DFT results

Within r²SCAN, TaW2 [Cmme] is found to have an E_form of 0.0 eV per atom.
PbSi6C [P3m1] was studied in HSE, where its E_form equals 0.5 eV per atom.
tetragonal barium metaplumbate (biaxially strained by -2% in the (100) plane) was studied in optB88-vdW (remark: doubtful: the gap is so narrow that the bands may be crossed or inverted), where its calculated minimum vertical band gap equals 0.178 eV.
Within r²SCAN, Sc2ZrN3 [Immm] is found to have an electron-phonon mass enhancement parameter λ of 0.348 and an electron mean free path at 300 K of 12.81 nm.
Ba2Au2CoO2Se2 [I4/mmm] (at the lattice parameters of Ba2Ag2CoO2Se2) was studied in rVV10, where its density of states within about 0.2 eV of the Fermi energy equals 0.491 states/eV per atom, its spin polarisation near the Fermi level equals -70.13 % and its highest spin magnetic moment among all atomic sites equals 1.943 μB.
CrMo3Ru2 [R-3m] (+2.4% biaxial strain in (11-20), no Poisson relaxation) was studied in vdW-DF2 (remark: doubtful), where its density of states within about 0.2 eV of the Fermi energy equals 0.861 states/eV per atom.
Within HSE, Au2CuZn4 [R-3m] is found to have a calculated VBM–CBM gap of 0.0 eV.
Within PET-OMat-S (machine-learned potential), K2LiP [R3m] (remark: doubtful: it relaxed to a cell whose proportions differ from the given one's by over 8%) is found to have a lowest ω_opt(Γ) (< 0 if imaginary) of 103.5 cm^-1.